Simulation summary

Al1 La1 Na1 O6 Sb1 in No. 146 by r2SCAN → ΔEf -2.65 eV atom⁻¹
GaAlI4 in Pnna by r2SCAN → ΔEf -0.65 eV atom⁻¹
LaNiH4 in Cmcm by r2SCAN → ΔEf -0.55 eV atom⁻¹
Ba2 Ca1 Mo1 O6 in No. 87 by r²SCAN+U → ΔEf -2.92 eV atom⁻¹
C3 Mo4 N3 Ta2 in No. 44 by r2SCAN → ΔEf -0.64 eV atom⁻¹
Co7 Cu1 Fe8 in No. 221 by r2SCAN → ΔEf -0.16 eV atom⁻¹
Sc2 Sn1 Te1 in No. 166 by r²SCAN+rVV10 → ΔEf -1.03 eV atom⁻¹
Li3 Lu3 O12 Te2 in No. 230 by r2SCAN → ΔEf -2.53 eV atom⁻¹
SnBrF in Pnma by B3LYP → ΔEf -1.66 eV atom⁻¹
magnesium dimolybdate in No. 14 by HSE06 → ΔEf -2.16 eV atom⁻¹
Bi1 La2 O2 in No. 63 by r²SCAN+rVV10 → ΔEf -2.98 eV atom⁻¹
B2 Co1 Mn2 in No. 65 by r2SCAN → ΔEf -0.37 eV atom⁻¹
Ge2 Lu1 O7 Rb3 in No. 194 by r²SCANh → ΔEf -2.33 eV atom⁻¹
Bi8 Se1 Sn1 in No. 44 by r²SCAN+rVV10 → ΔEf -0.05 eV atom⁻¹
Cd2 S1 Se7 Si3 in No. 8 by r2SCAN → ΔEf -0.60 eV atom⁻¹
Ba2 C1 O7 Sc2 in No. 164 by r2SCAN → ΔEf -2.98 eV atom⁻¹
Co3 Li3 Ni6 Sn8 Ti8 in No. 160 by r²SCAN+rVV10 → ΔEf -0.48 eV atom⁻¹
Ca4 Se1 Sn4 Te7 in No. 107 by r²SCAN+rVV10 → ΔEf -1.12 eV atom⁻¹
Ir3 O18 Sm7 in No. 2 by r2SCAN → ΔEf -2.64 eV atom⁻¹
Pb1 S2 Sn1 in No. 14 by r²SCAN+rVV10 → ΔEf -0.59 eV atom⁻¹
K2 Sb1 in No. 166, spin-restricted by r2SCAN → ΔEf -0.56 eV atom⁻¹
N14 Nb4 Ti1 in No. 65 by r2SCAN → ΔEf -0.68 eV atom⁻¹
rhombohedral perovskite LaCuO3 by r2SCAN → ΔEf -2.23 eV atom⁻¹
As4 Pd1 S2 Se6 Tl2 in No. 2 by r²SCAN+rVV10 → ΔEf -0.24 eV atom⁻¹